{"formula": "α-cristobalite SiO2(101) surface with 4.9 single silanol groups/nm²", "case": "reaction Ga-O-H* + Zr(NMe2)4 → Ga-O-Zr(NMe2)3* + HNMe2 (next cycle's ligand exchange; following O-H* + GaMe3 → O-GaMe2* + CH4 and then O-GaMe2* + H2O → O-GaMe(OH)* + CH4 and then O-GaMe(OH)* + H2O → O-Ga(OH)2* + CH4; the grafted Ga is bonded to one O and one OH of the surface), slab area 1.63 nm² per cell", "xc": "rev-vdW-DF2//r²SCAN+rVV10", "remark": "not checked against measurements; includes a rearrangement of the surface; the starting surface has a lower form", "E(pre-reaction complex) − E(surface) − E(gas-phase reactant) [eV]": -2.22}
{"formula": "β-Si3N4(0001) with 6.0 OH and 6.0 NH per nm²", "case": "etch step (*N)2(*NH)SiF + HCl(g) → (*N)(*NH)SiClF + *NH (HCl breaking the Si-N back bond (to *N)), 1.50 nm² cell", "xc": "rev-vdW-DF2//r²SCAN+rVV10", "remark": "not checked against measurements; the surface is metastable, as it has a lower form", "E_ads = E(surface + reactant) − E(surface) − E(reactant) [eV]": -0.34}
{"formula": "anatase TiO2(001) after fluorination to 4.7 terminal F per nm²", "case": "etch step *TiF + HCl(g) → *TiF-Cl + H (on 1 O) (HCl splitting its H-Cl bond), 1.28 nm^2 surface supercell", "xc": "HSE06-D3(BJ)//r²SCAN+rVV10", "remark": "not checked against measurements", "E_ads of the reactant prior to reaction (more negative = stronger binding) [eV]": -0.29, "reaction energy from the separated reactants to the product [eV]": -0.67}
{"formula": "otherwise clean InP(110) surface", "case": "reaction AsH3(g) + CH3* → AsH2* + CH4(g) (exchange with a surface group; the molecule's H atom bonds to the surface group's C atom, and the rest of the molecule stays on the surface) at a surface In atom, next to an H-covered P atom, in-plane cell area 1.47 nm²", "xc": "ωB97M-V//r²SCAN+rVV10", "remark": "not checked against measurements", "adsorption energy before reaction, E(adsorbed) − E(separated) [eV]": -0.74, "net reaction energy including product desorption, from separated reactants to separated products [eV]": -1.08, "E(adsorbed products) − E(separated reactants), before desorption [eV]": -1.38, "ΔE_des of the gaseous product [eV]": 0.30}